DFT results

Compound & Symmetry & Case & Method & Result & experiment \\
\hline
GeSi$_{2}$N$_{4}$ & Pm & substitutional O impurity at the N site (O$_{N}$) (site 6 of 8), on 1 of 16 sublattice sites & DFT-PBE & a-axis lattice constant 7.806 Å; b lattice parameter 3.011 Å; c-axis length 7.839 Å; mean dopant–neighbour distance over the 3 closest atoms 1.841 Å; relative change in mean atomic volume 1.534 % & - \\
CuSnO$_{2}$ & P4mm & - & PBE+D3(BJ) & a-axis lattice constant 3.864 Å; c-axis length 4.014 Å; calculated density 5.935 g/cm^3; average distance from each atom to its closest neighbor 2.037 Å; average interlayer spacing 4.014 Å & - \\
CaHgF$_{4}$ & Cmmm & - & DFT-PBEsol & a-axis lattice constant 7.296 Å; b lattice parameter 7.396 Å; c-axis length 3.620 Å; calculated density 5.385 g/cm^3; average distance from each atom to its closest neighbor 2.258 Å; shortest interatomic distance 2.243 Å & - \\
HfSnS$_{2}$Te$_{2}$ & P3m1 & (0001) biaxial strain, ε$_{∥}$ = -0.5% & PBE+D3(BJ) & a-axis lattice constant 3.774 Å; c-axis length 12.71 Å & - \\
SnSiGe2 & P3m1 & Al substituting for Sn (next to 4 Ge), 1 in 8 & DFT-PBE & a-axis lattice constant 4.141 Å; c-axis length 13.73 Å; mean dopant–neighbour distance over the 4 closest atoms 2.490 Å; relative change in mean atomic volume -1.607 % & - \\
triiron silicide & Fm-3m & - & DFT-PBE & a-axis lattice constant 5.602 Å; calculated density 7.392 g/cm^3; average distance from each atom to its closest neighbor 2.426 Å; shortest interatomic distance 2.426 Å & a = 5.64 Å, density 7.191 g/cm³ (single crystal, 293 K) \\
disilicon dinitride oxide & Cmc2$_{1}$ & substitutional Cl impurity at the O site (Cl$_{O}$), on 1 of 6 sublattice sites & DFT-PBEsol & a-axis lattice constant 9.264 Å; b lattice parameter 5.525 Å; c-axis length 4.864 Å; mean dopant–neighbour distance over the 2 closest atoms 2.212 Å; relative change in mean atomic volume 3.721 % & - \\
ReSSe & P-3m1 & - & PBE+D3(BJ) & a-axis lattice constant 3.156 Å; c-axis length 12.46 Å; calculated density 9.181 g/cm^3; average distance from each atom to its closest neighbor 2.434 Å; average interlayer spacing 6.232 Å & - \\
TiAl & C2/m & - & DFT-r2SCAN & a-axis lattice constant 10.06 Å; b lattice parameter 2.948 Å; c-axis length 4.759 Å & - \\
Hf2ZrNb2S10 & P1 & - & r2SCAN+D3(BJ) & a-axis lattice constant 3.528 Å; b lattice parameter 5.855 Å; c-axis length 15.41 Å & - \\
ordered In$_{0.5}$Al$_{0.5}$N & P3m1 & - & DFT-PBE & a-axis lattice constant 3.336 Å; c-axis length 5.500 Å; calculated density 5.318 g/cm^3; average distance from each atom to its closest neighbor 1.967 Å; shortest interatomic distance 1.875 Å & - \\
HfZr$_{2}$N$_{3}$ & P-3m1 & substitutional O impurity at the N site (O$_{N}$) (site 4 of 4), on 1 of 18 sublattice sites & DFT-PBE & a-axis lattice constant 3.178 Å; c-axis length 16.45 Å; mean dopant–neighbour distance over the 6 closest atoms 2.328 Å; relative change in mean atomic volume 0.021 % & - \\